Measurements on Be(OH)2 (P212121) find a density of 1.9 g/cm³ (298 K) and a cohesive energy of 517.98 kcal/mol (single crystal, atomization enthalpy at 298.15 K). When Be(OH)₂ (No. 36) is calculated with r2SCAN+rVV10, the ρ is 2.08 g/cm^3, the energy relative to competing phases is 67 meV atom⁻¹ and the cohesive energy E_c is 4.64 eV per atom.

When NaLi₂BaH₅ (No. 123) is calculated with DFT (r2SCAN), the ρ is 2.65 g/cm^3, the energy relative to competing phases is 44 meV atom⁻¹ and the cohesive energy E_c is 2.47 eV per atom.

When BeAl2O4 (olivine, Pnma) is measured, the density is 3.72 g/cm³ (298 K, X-ray). We ran r2SCAN+rVV10 on BeAl₂O₄ (No. 227) and found that its ρ is 3.73 g/cm^3, its energy relative to competing phases is 53 meV atom⁻¹ and its cohesive energy E_c is 6.49 eV per atom.

We ran DFT (r2SCAN) on Sr₃Pd₂As₂ (No. 44) and found that its ρ is 5.66 g/cm^3, its cohesive energy E_c is 3.79 eV per atom and its D(E_F) is 0.428 per eV per atom.

When TlBi4O4Cl7 (C2221) is calculated with HSE06+D3, the ρ is 6.86 g/cm^3 and the energy relative to competing phases is 13 meV atom⁻¹.

When NiAsP (No. 61) is calculated with DFT (r2SCAN), the ρ is 6.16 g/cm^3, the energy relative to competing phases is 11 meV atom⁻¹, the cohesive energy E_c is 3.98 eV per atom and the D(E_F) is 0.12 per eV per atom.

We ran DFT (r2SCAN) on RaPtP (No. 198) and found that its ρ is 10.11 g/cm^3, its energy relative to competing phases is 22 meV atom⁻¹, its cohesive energy E_c is 4.63 eV per atom and its D(E_F) is 0.31 per eV per atom.

When FeOBr (No. 59) is calculated with r2SCAN+rVV10, the ρ is 4.73 g/cm^3, the energy relative to competing phases is 18 meV atom⁻¹ and the cohesive energy E_c is 4.33 eV per atom.